{"formula": "Si0.84375Ge0.15625/Si0.15625Ge0.84375 on Si0.75Ge0.25(001)", "xc": "HSE06 + SOC", "band offset CBM(Si₀.₁₅₆₂₅Ge₀.₈₄₃₇₅) − CBM(Si₀.₈₄₃₇₅Ge₀.₁₅₆₂₅) [eV]": 0.343, "band offset VBM(Si₀.₈₄₃₇₅Ge₀.₁₅₆₂₅) − VBM(Si₀.₁₅₆₂₅Ge₀.₈₄₃₇₅) [eV]": -0.679, "calculated E_g(Si₀.₈₄₃₇₅Ge₀.₁₅₆₂₅) [eV]": 1.009, "calculated E_g(Si₀.₁₅₆₂₅Ge₀.₈₄₃₇₅) [eV]": 0.673}
{"formula": "Tl(0001) coating on zircon-type YVO₄(110)", "xc": "r²SCAN+rVV10 with HSE06 band edges", "φ_Bn [eV]": 0.31}
{"formula": "GdSi₂ contact to Si(110), with segregated Ge", "xc": "r²SCAN", "interfacial energy γ [J/m2]": 0.73}
{"formula": "CaGe₂O₅(010) deposited on CaPtF₆(123̄2)", "xc": "r²SCAN+rVV10 with HSE06 band edges", "band offset VBM(CaGe₂O₅) − VBM(CaPtF₆) [eV]": 0.71, "band offset CBM(CaGe₂O₅) − CBM(CaPtF₆) [eV]": 0.74}
{"formula": "Ti(0001)–1L-ZrNCl interface", "xc": "r²SCAN+rVV10", "remark": "the sheet didn't stay whole", "unrelaxed interfacial cleavage energy [J/m2]": 1.354, "vertical separation d_z at the interface [Å]": 2.316, "contact work function [eV]": 4.510, "vacuum level with the sheet relative to that without it [eV]": -0.140}
{"formula": "CaSi on c-BN(110)", "xc": "r²SCAN", "interfacial energy γ [J/m2]": 3.04}
{"formula": "AlSn gate on a-ZrO₂", "xc": "r²SCAN with HSE06 band edges", "remark": "a learned potential made the glass; doubtful", "φ_Bp [eV]": 4.188}
{"formula": "a-Ga₂Hf₂O₇/InGaAs₂", "xc": "dielectric-dependent PBE0", "remark": "a learned potential made the glass; this method failed its lab check", "calculated insulator bandgap E_g [eV]": 5.597}
{"formula": "HfSe₃/In2Se3-oct vdW heterojunction", "xc": "r²SCAN+rVV10 with HSE06 band edges", "remark": "unreliable, as it has next to no gap; this method failed a lab check: barrier for holes", "band offset VBM(In₂Se₃-oct) − VBM(HfSe₃) [eV]": -0.972}
{"formula": "MoSi₂ contact to GaAs(110)", "xc": "r²SCAN", "interfacial energy γ [J/m2]": 1.83}
{"formula": "Cd(0001) coating on In₂O₃(0001) (corundum type)", "xc": "r²SCAN+rVV10", "film–substrate separation [Å]": 1.94}
{"formula": "hexagonal Co(0001)/cubic GeTe(111) stack", "xc": "r²SCAN+rVV10 with HSE06 band edges", "remark": "this method failed a lab check: a barrier's change between two metals on one substrate", "φ_Bn [eV]": 0.15, "φ_Bp [eV]": 0.13}